First-principles data

monoclinic ordered Ba2.5Sr0.5Ga2 (C2/m); r²SCAN; elastic constant C11 13.4 GPa; elastic constant C12 8.0 GPa; elastic constant C13 7.5 GPa; elastic constant C22 45.7 GPa; elastic constant C23 2.9 GPa; elastic constant C33 28.2 GPa
tetragonal ScZrAuIn (P4mm); r²SCAN; Re(ε) at 633 nm 0.00; ε″(633 nm) 14
MgB2C2 (Cmce); r²SCAN; electron effective mass 0.56 m_e
hexagonal LaCoP (P63/mmc); r²SCAN (remark: metallic, and in good metals electrons carry most of the heat); K/G 2.35; longitudinal speed of sound 5.05 km/s; vt 2.63 km/s; Debye-averaged speed of sound 2.95 km/s; TD 328 K; minimum phonon thermal conductivity 0.80 W/(m K)
monoclinic Y2Cr4Ga3N3 (C2/c); r2SCAN shifted to the HSE06 gap; refractive index in the long-wavelength limit 4.62; optical dielectric constant 21.3; real refractive index (589 nm) 4.21; long-wavelength Δn 0.223; Δn at 589 nm 0.274; threshold energy for direct absorption of 1 per micrometer 1.21 eV
orthorhombic CuAu5Al4 (Immm); r²SCAN; reflectivity for light of wavelength 450 nm 63 %; reflectivity for light of wavelength 550 nm 67 %; reflectivity for light of wavelength 633 nm 66 %; reflectivity for light of wavelength 650 nm 66 %
monoclinic Sr2Cu2HfSe5 (C2/m); r²SCAN; shear modulus of elasticity 26.8 GPa; Young's modulus E 68.5 GPa; Poisson's ratio σ 0.28; calculated density 6.21 g cm⁻³; bulk modulus of elasticity 51.1 GPa; universal anisotropy factor AU 0.73
Nb2VRh9 (P4/mmm); r²SCAN; E_f -0.52 eV per atom
triclinic (NH4)2Zn2P6O18·8H2O (P-1); HSE; theoretical minimum direct energy gap 7.05 eV; theoretical Eg (with SOC) 6.99 eV
Mg6RhIn2 (P-62m); r²SCAN; 4d-projected electron count per Rh site in the occupied bands 9.0; EF-referenced center of mass of the occupied Rh 4d partial DOS -2.13 eV; 5s-projected electron count per In site in the occupied bands 1.6; EF-referenced center of mass of the occupied In 5s partial DOS -5.53 eV; 5p-projected electron count per In site in the occupied bands 3.3; EF-referenced center of mass of the occupied In 5p partial DOS -2.58 eV
triclinic Y(NH3)Br3 (P-1); r2SCAN+rVV10; E_f -1.31 eV per atom
tetragonal CrCu3Au12 (P4/mmm); r²SCAN; Cr 3d partial density of states at the Fermi level per eV per Cr atom 0.44; Cu 3d partial density of states at the Fermi level per eV per Cu atom 0.073; Au 5d partial density of states at the Fermi level per eV per Au atom 0.10
monoclinic SrNi3Sn2 (C2/m); r²SCAN; interband ε2 at 0.5 eV 80; interband ε2 at 0.75 eV 39; interband ε2 at 1 eV 29; interband ε2 at 1.25 eV 19; interband ε2 at 1.5 eV 14; interband ε2 at 2 eV 9.2
tetragonal ZrNiRu2B (P4/mmm); r²SCAN; spontaneous magnetization 0.16 T; degree of spin polarisation at the Fermi energy -68 %
orthorhombic Cu5P (Cmmm); r²SCAN; theoretical band gap Eg 0.00 eV
tetragonal YMg2Pd3 (P4/mmm); r²SCAN; reflectivity for light of wavelength 450 nm 50 %; reflectivity for light of wavelength 550 nm 56 %; reflectivity for light of wavelength 633 nm 63 %; reflectivity for light of wavelength 650 nm 65 %